Calculated properties

LAK on r2SCAN geometries predicts that an O atom (bonded to 2 In and 1 Zn; 2.93 Å from the defect) at an O vacancy holding one H (charge -1; as H on metal; the missing O was bonded to 1 In, 1 Ga and 2 Zn; nearest metals Ga at 1.7 Å, Zn at 2.1 Å, In at 2.5 Å, Zn at 2.9 Å and Zn at 3.5 Å) in amorphous In-Ga-Zn oxide (In:Ga:Zn = 4:2:3) (remark: such values missed their lab check; a learned potential made the glass; it may ionize in a larger cell; metals trap two of the electrons, and in HSE06 such forms are almost never as stable as charge +1) has a quadrupole coupling C_Q of ¹⁷O of 3.70 MHz.
HSE06 on r2SCAN geometries predicts that an O atom (bonded to 1 In, 1 Ga and 1 Zn; 2.73 Å from the defect) at an O vacancy holding one H (charge +1; as H on metal; the missing O was bonded to 1 In and 2 Ga; nearest metals Ga at 1.8 Å, Ga at 1.8 Å, In at 2.2 Å, Zn at 3.4 Å and In at 3.4 Å) in amorphous InGaZnO₄ with a low mass density of 5.53 g cm⁻³ (remark: such values missed their lab check; a learned potential made the glass) has a quadrupole coupling C_Q of ¹⁷O of 5.98 MHz.
r2SCAN predicts that an O atom (bonded to 2 In and 1 Ga; 2.95 Å from the defect) at interstitial H (charge -1; as H on metal; nearest metals Zn at 1.6 Å, In at 1.8 Å, In at 3.2 Å, In at 3.4 Å and Ga at 3.5 Å) in amorphous indium gallium zinc oxide with an atomic ratio of In:Ga:Zn = 2:1:1 (remark: such values missed their lab check; a learned potential made the glass; usually not the lowest form at this charge; includes a lasting rearrangement of the glass) has a quadrupole coupling C_Q of ¹⁷O of 5.74 MHz and a field-gradient asymmetry η of 0.64.
HSE06 on r2SCAN geometries gives an O atom (bonded to 1 Ga and 3 Zn at 1.88 to 2.10 Å) in amorphous indium gallium zinc oxide with an atomic ratio of In:Ga:Zn = 3:1:2 (quenched structure 4, no defects) (remark: such values missed their lab check; a learned potential made the glass; the sign means little, as η is near 1) a quadrupole coupling C_Q of ¹⁷O of 3.27 MHz.
r2SCAN gives an O atom (bonded to 4 In at 2.14 to 2.21 Å) in amorphous In-Ga-Zn oxide (In:Ga:Zn = 3:1:1) (defect-free, quenched sample 1) (remark: such values missed their lab check; a learned potential made the glass) a quadrupole coupling C_Q of ¹⁷O of 1.11 MHz and a field-gradient asymmetry η of 0.45.
LAK on r2SCAN geometries gives an O atom (bonded to 3 Ga; 3.77 Å from the defect) (the higher in coupling of 2 such) at interstitial H (charge +1; as a hydroxyl; nearest metals Ga at 2.5 Å, Ga at 2.7 Å, Ga at 2.8 Å, Ga at 2.8 Å and Ga at 2.8 Å) in glassy Ga₂O₃ (remark: such values missed their lab check; a learned potential made the glass) a quadrupole coupling C_Q of ¹⁷O of 5.89 MHz.
r2SCAN gives an O atom (bonded to 3 In; 3.36 Å from the defect) at an O vacancy (charge +2; the missing O was bonded to 2 In and 1 Zn; nearest metals In at 2.1 Å, Zn at 2.2 Å, In at 2.6 Å, In at 3.3 Å and In at 3.4 Å) in amorphous In-Ga-Zn oxide (In:Ga:Zn = 10:1:1) (remark: such values missed their lab check; a learned potential made the glass) a quadrupole coupling C_Q of ¹⁷O of -3.45 MHz and a field-gradient asymmetry η of 0.14.
r2SCAN gives an O atom (bonded to 1 Ga and 3 Zn; 2.46 Å from the defect) at an O vacancy holding one H (charge -1; as H on metal; the missing O was bonded to 1 In and 3 Zn; nearest metals Zn at 1.6 Å, Zn at 1.8 Å, In at 2.0 Å, Zn at 2.1 Å and Zn at 3.5 Å) in amorphous In-Ga-Zn oxide (In:Ga:Zn = 1:1:4) (remark: such values missed their lab check; a learned potential made the glass; it may ionize in a larger cell; metals trap two of the electrons, and in HSE06 such forms are almost never as stable as charge +1) a quadrupole coupling C_Q of ¹⁷O of -3.61 MHz and a field-gradient asymmetry η of 0.12.
r2SCAN predicts that an O atom (of a hydroxyl; neighbours Zn at 1.92 Å (which has 4 O), Zn at 2.01 Å (4 O), In at 2.45 Å (6 O); H at 0.988 Å; 0.99 Å from the defect) at interstitial H (charge +1; as a hydroxyl; nearest metals Zn at 2.3 Å, Zn at 2.5 Å, Ga at 2.5 Å, In at 2.9 Å and Ga at 3.0 Å) in amorphous In-Ga-Zn oxide (In:Ga:Zn = 1:1:2) (remark: such values missed their lab check; a learned potential made the glass) has a quadrupole coupling C_Q of ¹⁷O of -4.57 MHz and a field-gradient asymmetry η of 0.60.